DFT results

| Formula | Symmetry | Case | Theory | Remark | Result |
|---|---|---|---|---|---|
| Fe3Co | P4/mmm | - | r²SCAN | - | calculated VBM–CBM gap 0.00 eV |
| Sr2Zn3(PO4)2(TeO3)2 | P2_1/c | - | HSE06 | - | calculated Eg^dir 5.52 eV |
| In2Si2O7 | C2/m | interstitial Zn | r²SCAN, against HSE06's band edges | - | deepest defect level measured from the nearest band edge 1.25 eV |
| Na6Ni3MnSb2O12 | P2 | (10-1) surface | r²SCAN+U | - | E_surf 0.91 J m⁻² |
| Ni3B | Pnma | (021) surface, no spin | LDA | - | WF 5.33 eV |
| Mn11Pb8 | Pnma | (100) face | RPBE | - | DFT-RPBE adsorption energy E_ads of H -0.55 eV; DFT-RPBE adsorption energy E_ads of S -2.33 eV; ΔE_H* − ΔE_S* (RPBE) 1.77 eV |
| BaYCuTe3 | Cmcm | - | r²SCAN+rVV10, harmonic | - | min. optical phonon freq. at Γ (DFT-r2SCAN, neg. if imag.) 37 1/cm; r2SCAN wavenumber of the highest optical mode at Γ excluding the non-analytical term 177 1/cm; DFT (r2SCAN) frequency of the lowest-lying period-doubling lattice mode (imaginary taken as negative) 14 1/cm; largest-magnitude imaginary frequency in the r2SCAN phonon spectrum (shown as negative, 0 if none) 0 1/cm; upper limit of the r2SCAN phonon spectrum 200 1/cm; r2SCAN phonon frequency averaged over all modes 103 1/cm |
| K2MnV2O7 | P-421m | (201) surface | r²SCAN+U | perhaps lowered by a distortion | E_surf 0.54 J m⁻² |